Calculated properties

| Compound | System | Theory | Remark | Piezoelectric strain constant d31 [pm/V] | Piezoelectric strain constant d32 [pm/V] | Piezoelectric strain constant d15 [pm/V] | Piezoelectric strain constant d24 [pm/V] |
|---|---|---|---|---|---|---|---|
| Sc/V co-substituted Pca2₁ HfO2 (Sc on 9.38% of cation sites, V on 9.38% of cation sites) | fully relaxed, one Hf26Sc3V3O64 special quasirandom structure (SQS), single-domain, x_1 along the long axis and x_3 along P, with P referenced to fluorite | r2SCAN+rVV10 | not checked against measurements; uncertain, as one strain is very soft | -12.6 | -1.4 | -37.0 | -9.9 |
| Al/V co-substituted Pca2₁ Hf0.5Zr0.5O2 (Al on 9.38% of cation sites, V on 9.38% of cation sites) | fully relaxed, one Hf13Zr13Al3V3O64 special quasirandom structure (SQS), single-domain, x_1 along the long axis and x_3 along P, with P referenced to fluorite | DFT-LDA | not checked against measurements | -2.0 | -5.6 | -10.0 | 9.0 |